First-principles data

PBE0-D3(BJ)/SMD//B3LYP-D4 run on aqueous-phase reaction between NH3 and Ge(OH)2(SiH3)2 forming Ge(OH)2(NH2)(SiH3) and SiH4, undissociated molecules at 1 mol/L in pure water, no explicit solvent (remark: checked against only a few measurements) finished: Gibbs energy of reaction at 25 °C = -1.2 kJ/mol
r2SCAN ΔSCF on r2SCAN+rVV10 geometries run on gaseous tetramethylsilane (SiMe4), Si atom (bonded to 4 C), isolated molecule finished: core-level Si 2p3/2 binding energy (from the vacuum level, calibrated to one measured line) = 105.70 eV, core-level Si 2p3/2 binding-energy shift (relative to Si bonded to 4 H in gaseous SiH4) = -1.40 eV, initial-state part of the Si 2p3/2 shift (relative to Si bonded to 4 H in gaseous SiH4) = -0.81 eV, final-state (screening) part of the Si 2p3/2 shift (relative to Si bonded to 4 H in gaseous SiH4) = -0.59 eV
r2SCAN+rVV10 run on substitutional Ti–S vacancy complex, with Ti at the Mo site, in freestanding monolayer 2H-MoS2 (remark: a lower bound, as the guest's own compounds aren't counted; not checked against measurements) finished: formation energy when neutral (Mo-rich, with Ti from hcp Ti) = 0.88 eV, formation energy when neutral (S-rich, with Ti from hcp Ti) = -0.51 eV
r2SCAN + Boltzmann transport with a constant relaxation time run on Ag3Sb (space group Pmmn), r2SCAN structure, axes a < c < b (remark: this method missed its lab check on Hall coefficients for a constant mean free path; a component's sign depends on the scattering that is assumed) finished: ordinary weak-field Hall coefficient at 295 K (negative if electron-like) (field along a) = -21.7 ×10⁻¹⁰ m³/C, ordinary weak-field Hall coefficient at 295 K (negative if electron-like) (field along b) = -0.372 ×10⁻¹⁰ m³/C, ordinary weak-field Hall coefficient at 295 K (negative if electron-like) (field along c) = -2.91 ×10⁻¹⁰ m³/C, ordinary weak-field Hall coefficient at 295 K (negative if electron-like) (averaged over directions) = -8.32 ×10⁻¹⁰ m³/C
RPBE//r2SCAN+rVV10 run on hydrogen-terminated GaN(0001) surface, reaction H* + H* → H2(g) (recombinative desorption) at two neighbouring top atoms (Ga-H and Ga-H), H on three top atoms in four, 1.05 nm² cell (remark: r2SCAN+rVV10 missed its lab check on barriers) finished: activation barrier = 2.34 eV, reverse barrier (from the adsorbed products) = 0.30 eV
LAK on r2SCAN geometries run on InP:C (F-43m, N_C = 7.3×10²⁰ cm⁻³, 3.7% of P sites), periodic array of neutral dopants, at the undoped r2SCAN+rVV10 lattice, no spin-orbit coupling (remark: not checked against measurements) finished: Fermi level below the valence band edge (undoped host with as many holes in rigid bands) = 0.185 eV, density of states at the Fermi level (undoped host with as many holes in rigid bands) = 6e+21 per eV per cm³
rev-vdW-DF2//r2SCAN+rVV10 run on otherwise bare Ge(001)-(2×1), reaction I* + H* → HI(g) (recombinative desorption) at facing atoms of two dimer rows (Ge-I and Ge-H), 2.56 nm² cell (remark: not checked against measurements) finished: reaction energy (to the separated products) = 1.65 eV
LAK on r2SCAN+rVV10 geometries run on 2H-MoS2 (P63/mmc) with P on 2.08% of the S sites (7.7×10²⁰ cm⁻³), bulk layered crystal, periodic array of neutral dopants, at the undoped r2SCAN+rVV10 lattice, no spin-orbit coupling (remark: the same calculation in HSE06 missed its lab check) finished: optical effective mass along c (undoped host with as many holes in rigid bands) = 1.05 m_e, optical effective mass perpendicular to c (undoped host with as many holes in rigid bands) = 0.781 m_e